Simulation summary

crystal	symmetry	system	theory	remark	result
amorphous In-Ga-Zn oxide (In:Ga:Zn = 1:3:6)	-	Ga atom (with a share of the trapped electrons; neighbours O at 1.89, 1.92 and 1.96 Å; nearest metal Zn at 2.56 Å; 1.62 Å from the defect) at an O vacancy (charge 0; the missing O was bonded to 1 Ga and 2 Zn; nearest metals Zn at 1.3 Å, Ga at 1.6 Å, Ga at 2.8 Å, Zn at 2.9 Å and Zn at 3.4 Å)	LAK on r2SCAN geometries	such values missed their lab check; a learned potential made the glass	quadrupole coupling C_Q of ⁷¹Ga -26.4 MHz; field-gradient asymmetry η 0.27
Ge(100)-(2×1), with one H on each dimer atom	-	etch step (*Ge)Ge(OH)3 + HF(g) → *GeH + GeF(OH)3(g) (HF breaking the last Ge-Ge back bond; once the site has reacted with 2 H2O), 1.28 nm² cell	r2SCAN+rVV10	this method missed its lab check on barriers; may include the relief of strain in an etched pit	reverse barrier (from the adsorbed products) 1.71 eV
Ge(OH)3–OGe(OH)3 + H2O (aqueous Ge–O cleavage, GeO2 cluster model)	-	neat H₂O, associative path, 4 added explicit H₂O	LC-ωPBE-D3(BJ)/SMD//B3LYP-D4	this method missed its lab check; in ωB97M-V/SMD it lies below a neighboring minimum, so is no barrier from that side	Gibbs energy of the first transition state relative to the separated reactants (Ge-O forms, 25 °C) 27.2 kJ/mol; Gibbs energy of the second transition state relative to the separated reactants (H transfer, 25 °C) 43.4 kJ/mol; Gibbs energy of the third transition state relative to the separated reactants (H transfer, 25 °C) 43.8 kJ/mol; Gibbs energy of the fourth transition state relative to the separated reactants (Ge-O breaks, 25 °C) 32.5 kJ/mol
titanium monocarbide	Fm-3m	Pd_i migration	optB86b-vdW on r2SCAN geometries	not checked against measurements	migration barrier (in all three dimensions) 2.94 eV; solution energy at the highest saddle (against bulk Pd) 9.45 eV; energy of the true interstitial above the lowest form, where it takes a host atom's site 2.80 eV; migration barrier as a true interstitial, never resting on a host atom's site 0.50 eV
arsenic vacancy near the Al2O3/In0.5Ga0.5As(110) interface	-	7.1 Å into the In0.5Ga0.5As from interface 1, the upper (110) face of In0.5Ga0.5As against Al2O3, site bonded to 2 Ga + 2 In	HISS	one site in one model; one charge is only metastable; the same calculation in HSE06 missed its lab check	transition level above valence band of In0.5Ga0.5As (+1/0) 0.96 eV
amorphous SiO2 surface at a coverage of 4.1 OH per nm²	-	adsorbed product of the step O-SiH2(NEt2)* → O-SiH2(NHEt)* + CH2=CH2 (earlier: SiH2(NEt2)2 binds at O-H and loses NEt2 as HNEt2), areal coverage of 0.69 per square nanometer	r2SCAN on r2SCAN+rVV10 geometries	one small patch, and a learned potential made the glass; the surface is metastable, as it has a lower form; the product may have lower forms	shift of the vacuum level by the adsorbate (relative to the adsorbate-free surface) 0.17 eV
near-interface Ge dangling bond with two Si and one Ge back-bonds at SiO2 on strain-relaxed Si0.75Ge0.25(001)	-	1.4 Å into the Si0.75Ge0.25 from interface 1, total charge +1, reaction: Ge-H + H in a bond of the channel → bare Ge + H2	HISS	one path at one site in one model; the reactants have a lower arrangement; the same calculation in HSE06 missed its lab check	energy of the initial state relative to the neutral dangling bond alone, H2 in the gas and a hole at the valence edge of Si0.75Ge0.25 -0.11 eV
a-GaZnO (Ga:Zn = 1:5)	-	O atom (bonded to 1 Ga and 3 Zn; 3.83 Å from the defect) at interstitial H (charge +1; as a hydroxyl; nearest metals Zn at 2.4 Å, Zn at 2.5 Å, Zn at 2.6 Å, Zn at 2.6 Å and Ga at 2.8 Å)	HSE06 on r2SCAN geometries	such values missed their lab check; a learned potential made the glass	quadrupole coupling C_Q of ¹⁷O -2.50 MHz
Si0.5Ge0.5(100) with OH-terminated Si and H-terminated Ge on every dimer, on alternate sides of the row	-	reaction O-H* + WF6 → O-WF5* + HF (first ligand exchange), surface cell area 1.22 nm²	HSE06-D3(BJ)//r2SCAN+rVV10 with a ωB97M-V cluster correction	not checked against measurements; one random arrangement of the alloy	adsorption energy before reaction (negative if bound) -0.64 eV; reaction energy (from the separated reactants to the separated products) -0.75 eV; reaction energy (from the separated reactants to the adsorbed products, before desorption) -1.18 eV; desorption energy of the gaseous product 0.44 eV
clean (0001) surface of titanium	-	C atom (in C5HF4O2; bonded to 2 C and O, and to Ti of the surface) of reacted hexafluoroacetylacetone (enol) (split into C5HF4O2 (on Ti), 2 × F (on Ti) and H (on Ti)), areal coverage of 0.84 per square nanometer	r2SCAN ΔSCF on r2SCAN+rVV10 geometries	its lab check passed, but had no case like this; other products may be lower	core-level C 1s binding energy (from the Fermi level, calibrated to one measured line) 286.48 eV
purple gold	Fm-3m	freestanding 2.97 nm (110) film, 14-layer slab	DFT (r2SCAN)	-	density of states at the Fermi level 0.326 states/(eV atom)
dimer-reconstructed Si(100)-(2×1) surface with each dimer atom capped by one F	-	etch step (*Ge)(*Si)SiF2 + F(g) → (*Ge)SiF3 + *Si• (F• breaking the Si-Si back bond; once the site has reacted with 1 F2; Ge in place of one of the site's Si neighbours), surface unit cell of 1.18 nm²	RPBE//r2SCAN+rVV10	not checked against measurements; the path was followed in a higher electronic state	reaction energy (from the separated reactants to the product) -3.78 eV
ordered Ga0.25Al0.75P	P-43m	Ir substituting for Ga, ordered alloy	DD-RSH-CAM	-	distance from the Ir atom to its nearest neighbour, P (charge -1) 2.33 Å; displacement of the Ir atom from the lattice site (charge -1) 0.00 Å
hafnium mononitride	Fm-3m	-	RPBE on rescaled r2SCAN geometries	not checked against measurements	bulk ballistic conductance per area at 300 K (along [10-1]) 1.13 ×10¹⁵ S/m²
β-Si3N4(0001) with NH2 at 6.0 × 10¹⁴ cm⁻² and NH at 6.0 × 10¹⁴ cm⁻²	-	reaction N-Zr(NEtMe)3* + NH3 + NH3 → N-Zr(NH2)(NEtMe)2* + HNEtMe + NH3 (co-reactant's ligand exchange; following N-H* + Zr(NEtMe)4 → N-Zr(NEtMe)3* + HNEtMe; the grafted Zr is bonded to one NH and one NH2 of the surface), 1.50 nm² surface cell	rev-vdW-DF2//r2SCAN+rVV10	not checked against measurements	reaction energy (from the separated reactants to the separated products) 0.12 eV; reaction energy (from the separated reactants to the separated products, at the best site found) -0.15 eV; reaction energy (from the separated reactants to the adsorbed products, before desorption) -0.27 eV; desorption energy of both gaseous products 0.39 eV
adsorbed Mn monomer at a type-B step (triangular microfacet) on Ir(111)	-	-	DFT (PBEsol)	the same calculation in r2SCAN+rVV10 missed its lab check on metal adatoms	adsorption energy at the step's foot, from the free atom (negative if bound) -5.016 eV
α-antimony tritelluride	-	Cd substituting for Sb	DD-RSH-CAM	-	distance from the Cd atom to its nearest neighbour, Te (charge -1) 2.96 Å; displacement of the Cd atom from the lattice site (charge -1) 0.11 Å
4H-SiC	P63mc	vanadium (V, which isn't a vacancy) on Si's site next to a vacancy of C, in its lowest form at each charge	DFT (r2SCAN)	not checked against measurements	relaxation volume (charge -1, Fermi level at the valence band top) -1.1 Å³; relaxation volume (charge -1, Fermi level at the conduction band bottom) -1.4 Å³; slope of the formation energy with tensile biaxial strain in the (001) plane (charge -1, Fermi level at the valence band top) -123 meV/%; slope of the formation energy with tensile strain under uniaxial stress along [100] (charge -1, Fermi level at the valence band top) -49 meV/%
zinc-blende GaP	F-43m	As on Ga's site, net spin 0 μB at charge 0 and 1 μB at charge -1	hybrid DFT (HSE06)	such values missed their lab check	relaxation energy (charge 0, from the geometry of charge -1) 0.64 eV; Huang Rhys factor (charge 0, from the geometry of charge -1) 37; effective phonon energy (charge 0, along the 0/-1 configuration coordinate) 17 meV; effective phonon energy (charge -1, along the 0/-1 configuration coordinate) 8 meV
otherwise clean InP(110) surface	-	reaction Ga(C2H5)2* → GaC2H5* + H* + C2H4(g) (β-hydride elimination; the group's β H atom goes to a surface In atom that is bonded to its site) at two bonded surface atoms (In-H and P-Ga(C2H5)2), surface cell area 1.47 nm²	r2SCAN+rVV10	not checked against measurements	reaction energy (to the separated products) 1.94 eV; reaction energy (to the adsorbed products, before desorption) 1.58 eV; desorption energy of the gaseous product 0.35 eV
hydroxylated α-Al2O3(0001), with 5.1 terminal OH and 5.1 bridging OH per nm²	-	recoil ejection of Al(OH) from the surface, kick along the outward normal to the group Al(OH) as a whole, which has 3 Al-O bonds to the surface and whose Al lies 2.31 Å below the highest atom, 1.37 nm² cell at 0 K, one trajectory after a recoil of 14.98 eV	r2SCAN molecular dynamics	-	largest displacement in the slab (as the Al(OH) comes clear) 0.54 Å
zirconium disilicide	Cmcm	B in an interstitial position, B replaces Si and the displaced Si goes off-lattice (lowest-energy site), 3 Si neighbours, vs. α-rhombohedral B	DFT (r2SCAN)	not checked against measurements	solution energy (without zero-point energy) 2.45 eV
vitreous Zn2SiO4	-	reaction Zn-O + H2 → Zn-H + H-O of one molecule with one Zn-O bond, one typical site with d(Zn–O) = 1.94 Å, CN(attacked Zn) = 4 O, CN(leaving O) = 1 Si + 2 Zn, angles at O = 101° and 134° to this bond	r2SCAN on r2SCAN+rVV10 geometries	the same calculation in r2SCAN+rVV10 missed its lab check on reaction energies; a learned potential made the glass; other bonds change too; the search is unsure in glasses with a metal; reducing the cations instead may be far more favourable	reaction energy (from the free gas and the empty glass, negative if favourable) 1.51 eV
a-InGaO (In:Ga = 1:5)	-	108 O atoms, undefected host, quenched structure no. 4	DFT (r2SCAN)	not checked against measurements; a learned potential made the glass	mean initial-state O 1s binding-energy shift (of the 3 bonded to 2 Ga, relative to the mean of all) -0.77 eV; mean initial-state O 1s binding-energy shift (of the 44 bonded to 3 Ga, relative to the mean of all) 0.16 eV; mean initial-state O 1s binding-energy shift (of the 3 bonded to 2 In and 1 Ga, relative to the mean of all) 0.02 eV; mean initial-state O 1s binding-energy shift (of the 6 bonded to 2 In and 2 Ga, relative to the mean of all) 0.02 eV; mean initial-state O 1s binding-energy shift (of the 44 bonded to 1 In and 2 Ga, relative to the mean of all) -0.11 eV; mean initial-state O 1s binding-energy shift (of the 5 bonded to 1 In and 3 Ga, relative to the mean of all) 0.11 eV
zinc-blende ZnS	F-43m	S on Zn's site, net spin 1 μB at charge +1 and 0 μB at charge 0	DD-r2SCAN + one-dimensional multiphonon theory with HSE06 coupling	the carrier changes its orbital on the way; from an extrapolated curve; such values missed their lab check badly, and real capture can be far faster	direct multiphonon capture cross-section at 300 K (hole capture at charge 0) 2.5e-15 cm²
wet chemical oxidation of the Si-Si bond of SiH(SiH3)2-SiH3 (Si cluster model) with aqueous H2O2	-	2 additional explicit water molecules, 1 M etchant, stepwise oxidation	ωB97M-V/SMD//B3LYP-D4	this method missed its lab check	gas-phase electronic part of the Gibbs energy barrier at 25 °C 121.9 kJ/mol; continuum solvation part of the Gibbs energy barrier at 25 °C -40.3 kJ/mol; zero-point part of the Gibbs energy barrier at 25 °C -4.1 kJ/mol; thermal enthalpy part of the Gibbs energy barrier at 25 °C -1.7 kJ/mol; entropic (-TΔS) part of the Gibbs energy barrier at 25 °C 53.6 kJ/mol
a-GaZnO (Ga:Zn = 1:2)	-	O atom (bonded to 1 Ga and 2 Zn; 2.84 Å from the defect) at an O vacancy holding one H (charge +1; as H on metal; the missing O was bonded to 1 Ga and 3 Zn; nearest metals Zn at 1.7 Å, Zn at 2.3 Å, Zn at 2.5 Å, Zn at 2.6 Å and Ga at 3.3 Å)	HSE06 on r2SCAN geometries	such values missed their lab check; a learned potential made the glass; includes a lasting rearrangement of the glass	quadrupole coupling C_Q of ¹⁷O 5.78 MHz
bare TiN (100) substrate	-	O atom (in CH3O; bonded to C, and to Ti of the surface) of the adsorbed product of the step MeOH → OMe* + H* (MeOH dissociates at a bond to H), areal coverage of 0.86 per square nanometer	r2SCAN ΔSCF on r2SCAN+rVV10 geometries	its lab check passed, but had no case like this; the program warned about the relaxation's electronic state; the product may have lower forms	core-level O 1s binding energy (from the Fermi level, calibrated to one measured line) 531.20 eV
2H-tungsten disulphide	-	vacancy–H complex (V_W–H_i), 2H polytype, at the measured lattice, charge 0, Cs symmetry, local vibrational mode: the 2nd highest of 3, a bend or wag of H across its bond to S	DFT (r2SCAN)	-	share of the mode's kinetic energy (on the defect's H) 0.96; share of the mode's kinetic energy (on an S 1.35 Å from the defect's H) 0.03; angle of the motion from the c axis (for the defect's H) 47 degrees
MgZnO2	Pmc21	W on Mg's site, an ordered alloy	DD-RSH-CAM	-	zero phonon line (hole capture at charge +2) 2.97 eV; relaxation energy (hole capture at charge +2) 1.32 eV; mean phonon energy (hole capture at charge +2) 78 meV; lower bound on the Huang Rhys factor (hole capture at charge +2) 17.0; classical barrier to nonradiative capture (hole capture at charge +2) 0.51 eV; emission peak if radiative (hole capture at charge +2) 1.65 eV
quartz-type germanium oxide	-	In_i migration, path: the lowest for long-range travel along one line, charge +3	hybrid DFT (HSE06)	a rival form or path lies close; an unconfirmed saddle; not checked against measurements	migration volume (positive if pressure raises the barrier) 4.0 Å³; slope of the migration barrier with tensile biaxial strain in the (001) plane -32 meV/%; slope of the migration barrier with tensile strain under uniaxial stress along [100] (minimum over orientations) -49 meV/%; slope of the migration barrier with tensile strain under uniaxial stress along [100] (maximum over orientations) 10 meV/%
strontium- and hafnium-codoped wurtzite AlN, with 12.5% and 12.5% of cation sites occupied, respectively	-	unstressed single-domain crystal, disorder represented by a single Al36Sr6Hf6N48 quasirandom cell	r2SCAN+rVV10	not checked against measurements	elastic constant C11 281 GPa; elastic constant C12 128 GPa; elastic constant C13 108 GPa; elastic constant C33 262 GPa; elastic constant C44 82 GPa